First-principles data

substitutional iodine impurity on a host site 2.2 Å below the stepped (211) face of rhodium | rev-vdW-DF2 (remark: this method missed its lab check on pure metals; metastable, as a structure with a displaced host atom lies over 1 eV lower) | substitution energy (I taken from gaseous HI minus ½ H2, Rh returned to solid Rh) 1.98 eV | segregation energy (from the like site 4.5 Å deep, negative if this site is favored) -0.38 eV
amorphous indium gallium oxide with an atomic In:Ga ratio of 3:1, O atom (bonded to 3 In; 1.88 Å from the defect) at interstitial H (charge +1; as a hydroxyl; nearest metals Ga at 2.4 Å, In at 2.5 Å, Ga at 2.5 Å, In at 2.6 Å and In at 3.3 Å) | LAK on r2SCAN geometries (remark: such values missed their lab check; a learned potential made the glass) | quadrupole coupling C_Q of ¹⁷O 3.58 MHz
an O vacancy holding one H in amorphous InGaZnO4 of low density (4.75 g/cm³), mean over sites, Fermi level at the conduction band minimum, against ½O2 and ½H2 | HSE06 (remark: a learned potential made the glass; not checked against measurements) | formation energy (charge +1) 3.31 eV
HfN (Fm-3m), Ni impurity, rich limits set by the pure elements or spontaneous vacancies, ignoring other compounds | RPBE on r2SCAN geometries (remark: not checked against measurements) | equilibrium activation energy of diffusion as an interstitial, from its most stable site (Hf-rich) 5.17 eV | equilibrium activation energy of diffusion as an interstitial, from its most stable site (N-rich) 5.19 eV
RhSi (111) (Pnma), outer planes as cut: Si/Rh/Si2/Rh at depths of 0.0/0.2/0.3/0.4 Å, axes: 5.6 × 3.1 × 6.4 Å | RPBE//rev-vdW-DF2 (remark: not checked against measurements) | surface energy (at mid-range chemical potentials) 1.51 J/m2
SiO2 (amorphous), one H2 molecule, at one cell's lowest site, centred 3.22 Å from the nearest atom of the undisturbed glass, closest contact H to O 2.97 Å, at rest | r2SCAN+rVV10 (remark: a learned potential made the glass) | Bader charge of the molecule 0.00 e | bond length in the molecule 0.746 Å | largest displacement of an atom of the glass 0.03 Å | strain energy of the glass 0.00 eV
H-passivated Si(100)-2×1 surface (one H per dimer atom) relative to amorphous SiO2 with 4.1 OH groups per nm², initial uptake of MoCl5 after the inhibitor acetic acid (100 Pa; a full layer wherever it stays), precursor at 10 Pa | transition-state theory on HSE06-D3(BJ)//r2SCAN+rVV10 (no better than guessing on published processes) (remark: r2SCAN+rVV10 missed its lab check on sticking probabilities; first steps on ideal surfaces, not a film's selectivity; one patch of a glass that a learned potential made; the limits are for a further step that takes 1 s or no time; the slab has a lower form; this approach missed its lab check on selectivity) | lower limit of log10 of the uptake rate on H-terminated Si over that on SiO2 (250 °C) 9.4 | upper limit of log10 of the uptake rate on H-terminated Si over that on SiO2 (250 °C) 17.2
amorphous Ga2O3, O atom (bonded to 3 Ga at 1.85 to 1.96 Å) (the lower in coupling of 2 such), defect-free, quenched sample 2 | LAK on r2SCAN geometries (remark: such values missed their lab check; a learned potential made the glass; the sign means little, as η is near 1) | quadrupole coupling C_Q of ¹⁷O 3.16 MHz
alpha-Al2O3, Cu interstitial (Cu(i)), charge +1, atom: Al with 6 O at 1.85 to 2.00 Å and 1 Cu at 2.18 Å, 2.2 Å from the defect | r2SCAN | Bader charge of Al (ground state) 2.50 e | change in the Bader charge of Al (from the perfect crystal) -0.02 e
a-HfO2 slab with 6.7 surface OH per nm², reaction Hf(NMe2)4 → HfC8H24N4(H)* (in which the surface's O-H bond parts, with what it took from the surface in brackets; Hf(NMe2)4 = tetrakis(dimethylamido)hafnium) at a full inhibitor layer of pyrrole (bound by pyrrole + OH* → C4H4N* + H2O; 3.3 per nm²), 1.19 nm² cell | r2SCAN+rVV10 (remark: not checked against measurements; one patch of a glass that a learned potential made) | reaction energy (from the separated reactants to the adsorbed products) -1.78 eV
Au (Fm-3m), free-standing 0.44 nm thick (110) film, 3 atomic layers, 300 K, current along [1-10] | PBEsol on rescaled r2SCAN geometries (remark: not checked against measurements) | ballistic conductance per width 5.77 G₀/nm | ballistic conductance per cross-sectional area 1.03 ×10¹⁵ S/m² | ratio to the bulk's ballistic conductance per area 1.12 | ratio to the bulk's conductivity (at the same constant relaxation time) 1.07
defect complex of an oxygen vacancy and an added hydrogen atom near the a-HfO2/a-InGaZn4O7 heterointerface, 0.6 Å into the amorphous InGaZn4O7 from interface 1 | HISS (remark: one site in one model; a nearby site is lower; a lower state of another sort isn't counted; includes a wider rearrangement of the stack; a lower structure may be missing; the passivant doesn't stay bonded at the defect; its depth differs with its charge; not checked against measurements) | passivation reaction energy (negative if exothermic) exchanging atoms with H2 molecules (Fermi level at mid-gap of amorphous InGaZn4O7) -3.18 eV
gaseous W(O)H, name: hydridooxotungsten | ωB97M-V//ωB97X-D3(BJ) (remark: the doublet is spin-contaminated, so the true gap may differ much) | electronic energy of the doublet relative to the quartet 0.28 eV
an isolated pair of neutral He and Ir atoms, lowest electronic state found, head-on collision, by centre-of-mass energy | scalar-relativistic PBE0 (remark: not checked against measurements) | distance of closest approach (at 300 eV) 0.4746 Å | distance of closest approach (at 1000 eV) 0.3014 Å | distance of closest approach (at 3000 eV) 0.1848 Å
HNMe2 adsorbed on fluorinated rutile TiO2(110), with 5.2 terminal F and 5.2 bridging F per nm², coverage 0.87 per nm², intact | ωB97M-V//r2SCAN+rVV10 (remark: not checked against measurements; depends on the slab's thickness; the surface is metastable, as it has a lower form) | adsorption energy (negative if bound) -0.81 eV
dissociative electron ionisation of isolated ZnH(SiH3) (products: ZnH, SiH3⁺, 2 e⁻) | CCSD(T)//ωB97X-D3(BJ) (remark: not checked against measurements) | thermochemical threshold energy at 0 K 11.08 eV